DFT results

Ti<sub>2</sub>Mo<sub>2</sub>Ru (I4/mmm), (110) surface, 4.4 Å film
functional: rev-vdW-DF2
work function: 4.6 eV

TiZnGa, (11-20) film, about 8 Å thick, with In for the outermost Ga
functional: DFT-r2SCAN
work function: 4.6 eV

Ta<sub>2</sub>TiSiC<sub>4</sub> (P3m1), (11-20) surface, 8.2 Å film
functional: DFT-HSE06
work function: 3.9 eV

BaZn2AlGe (I4mm), (100) surface, 13.3 Å film
functional: BLYP
work function: 3.0 eV

Pt<sub>2</sub>Si<sub>3</sub> (P6<sub>3</sub>/mmc), (10-10) surface, 6.8 Å film
functional: DFT (LDA)
work function: 5.1 eV

MgIrAgIn (F-43m), (110) surface, 9.1 Å film
functional: r²SCAN+SOC
work function: 4.3 eV

VPd (P4/nmm), (100) surface, 4.6 Å film
functional: DFT-HSE06
remark: doubtful
work function: 4.1 eV

Ti4CoAl3 (Cm), (010) surface, 7.5 Å film
functional: HISS
work function: 3.6 eV

PtPd<sub>3</sub>Bi<sub>8</sub> (R-3), (0001) surface, 7.8 Å film
functional: HISS
work function: 4.3 eV

PdAgZn<sub>2</sub> (P4/mmm), (110) surface, 8.0 Å film
functional: DFT-HSE06
work function: 4.4 eV

MnB<sub>4</sub> (Pnnm), (010) surface, 13.3 Å film
functional: DFT-HSE06
remark: doubtful
work function: 5.8 eV

CoCu (R-3m), (10-11) surface, 6.4 Å film
functional: DFT-HSE06
work function: 4.4 eV

TaRu<sub>2</sub> (I4<sub>1</sub>/amd), (001) surface, 6.0 Å film
functional: DFT-HSE06
work function: 5.1 eV

LaPt<sub>2</sub>Ge (Pnma), (110) surface, 7.7 Å film
functional: DFT-r2SCAN
work function: 3.6 eV

Cu<sub>8</sub>In (I4/mmm), (100) surface, 7.8 Å film
functional: DFT-r2SCAN
remark: doubtful
work function: 4.5 eV

NiCu4Al5 (P4/mmm), (101) surface, 8.7 Å film
functional: DFT-PBEsol
work function: 4.5 eV

NbCo<sub>3</sub>, (0001) thin film, about 14 Å thick, with Rh for the outermost Co
functional: DFT-PBEsol
work function: 5.3 eV

IrB (P4/nmm), (100) surface, 4.3 Å film
functional: HISS
work function: 5.3 eV

Ti<sub>4</sub>Ru<sub>5</sub>Ge (P4/mmm), (101) surface, 11.9 Å film
functional: DFT-HSE06
work function: 3.5 eV

FePTe (P2<sub>1</sub>/c), (001) surface, 11.0 Å film
functional: DFT-r2SCAN
work function: 4.7 eV

Co<sub>2</sub>PtNi<sub>3</sub> (Amm2), (010) surface, 6.4 Å film
functional: HSEsol
remark: doubtful: the run may have ended in a false, metastable or unconverged electronic or spin state
work function: 4.5 eV

La<sub>2</sub>NiSn<sub>4</sub> (Amm2), (010) surface, 4.5 Å film
functional: DFT-HSE06
work function: 3.2 eV

LaRuIn (P-62m), (10-10) surface, 19.3 Å film
functional: r²SCAN+SOC
work function: 2.6 eV

La<sub>4</sub>GeP<sub>2</sub> (Cmcm), (110) surface, 8.1 Å film
functional: HSEsol
work function: 2.4 eV